Computed values

t-phase HfO2 (P42/nmc) with 3.12% Be (cation-site basis) and 1.56% compensating O vacancies (O-site basis), εxx = εyy = 0% referred to the polar phase's (111) plane, this phase's own lowest-energy orientation, one SQS realization, Hf31BeO63 by HSE06 on r²SCAN+rVV10 geometries (remark: not checked against measurements; the tetragonal cell is distorted, and is tetragonal only on average) => calculated band gap (counting any defect levels) 6.2 eV
oxygen-deficient antipolar Pbca ZrO2 with cation fractions of 6.25% Y and 3.12% Ge compensated by vacancies at 1.56% of the oxygen positions, zero stress, one Zr29Y2GeO63 special quasirandom structure (SQS) by HSE06 on r²SCAN+rVV10 geometries (remark: not checked against measurements) => calculated band gap (counting any defect levels) 5.2 eV
cadmium-doped Hf0.5Zr0.5O2, monoclinic P21/c polymorph, 9.38% cation-site substitution, 4.69% of O sites vacant as compensation, zero stress, one Zr15Hf14Cd3O61 special quasirandom structure (SQS) by HSE06 on r²SCAN+rVV10 geometries (remark: not checked against measurements) => calculated band gap (counting any defect levels) 4.6 eV
monoclinic (P21/c) Hf0.5Zr0.5O2 with Sr on 3.12% of the cation sites and compensating vacancies on 1.56% of the O sites, stress-free, one quasi-random Zr16Hf15SrO63 cell by DFT-r2SCAN (remark: not checked against measurements) => calculated band gap (counting any defect levels) 4.3 eV
monoclinic (P21/c) HfO2 with Si on 18.8% of the cation sites, stress-free, one quasi-random Hf26Si6O64 cell by DFT-HSE06 (remark: not checked against measurements; the monoclinic phase is strongly distorted) => calculated band gap (counting any defect levels) 5.4 eV
perovskite cell of 8 CaTiO3 units with co-substitution of 6 Ca by Y and 6 Ti by Al, one quasi-random cell, stress-free, space group Pm by DFT (LDA) (remark: not checked against measurements) => calculated band gap 3.1 eV
(10-10) 180° domain wall in wurtzite LiI, IDB* (zigzag) inversion domain wall, biaxial strain +3% normal to the polar axis by HSE06 on r²SCAN+rVV10 geometries (remark: not checked against measurements; small changes of the gap are unreliable) => calculated band gap (of a single domain, on the supercell's k-mesh) 5.2 eV, calculated band gap (with the walls, on the supercell's k-mesh) 5.2 eV, valence band edge relative to a single domain's 0.02 eV, conduction band edge relative to a single domain's 0.00 eV
rutile TiO2 with 3 Ge for Ti in 8 formula units, one quasi-random cell, stress-free, space group C2/m by DD-PBE0 on r²SCAN+rVV10 geometries (remark: not checked against measurements) => calculated band gap 3.2 eV